Simulation summary

m-HfO2, Cd_{Hf}, spin-polarized, total moment 1 μB at charge state +1 and 0 μB at charge state 0
functional: HISS + one-dimensional multiphonon theory with HSE06 coupling
remark: the same atoms are lower as another defect; the carrier changes its orbital on the way; the host also self-traps holes; from an extrapolated curve; near or past the s-wave limit, so it only shows fast capture; such values missed their lab check badly, and real capture can be far faster
direct multiphonon hole capture cross-section at 300 K, charge state 0: 3.6e-14 cm²